| formula | symmetry | system | functional | result |
|---|---|---|---|---|
| YNiO3 | Pnma | (121) surface, ending in O over 4 O and Y | r2SCAN meta-GGA | outer atoms move out from slab middle (O) -0.76 Å |
| rhombohedral NaNdSe2 | R-3m | (0001) surface plane, top layer a half-occupied layer of Na, then Se | r2SCAN+rVV10 | outer atoms move out from slab middle (Na) -0.44 Å |